Calculated properties

When Os migration by the vacancy mechanism in Re in P63/mmc (on Re's site, paired with a vacancy of Re) is calculated with r2SCAN, the net Bader charge of the Os atom in the transition state is -0.42 e, the magnetic moment of Os at the transition state is 0 μB, the defect relaxation volume in the saddle-point configuration is -3.1 Å^3 and the nearest osmium-rhenium distance at the transition state is 2.54 Å.